First-principles data

At the r2SCAN+rVV10 level, LiScUSe₄ in Imma shows an average Bader volume of Li of 4.2 Å³, an average Bader volume of Sc of 10.8 Å³, an average Bader volume of U of 20.8 Å³ and an average Bader volume of Se of 37.1 Å³.